Simulation summary

amorphous SiO2 surface bearing 4.1 Si-CH3 groups per square nanometer, etch step (*O)2Si(CH3)2 + HF(g) → (*O)SiF(CH3)2 + *OH (HF breaking the Si-O back bond), Si site with initial bond lengths Si-O 1.64, 1.65 Å and Si-C 1.84, 1.85 Å, breaking the 1.65 Å bond, 1.45 nm² cell by r2SCAN+rVV10 (remark: not checked against measurements; one patch of a glass that a learned potential made; one site of one small amorphous model) -> adsorption energy before reaction (negative if bound) -0.44 eV, reaction energy (from the separated reactants to the product, at the best site found) -1.26 eV
otherwise H-covered Si(001)-2×1, reaction Si2H6(g) → Si2H5* + H* (dissociative adsorption) at the two atoms of one dimer (bare Si and bare Si), 2.36 nm² cell by RPBE//r2SCAN+rVV10 (remark: not checked against measurements) -> adsorption energy before reaction (negative if bound) 0.15 eV, reaction energy (from the separated reactants to the product) -1.68 eV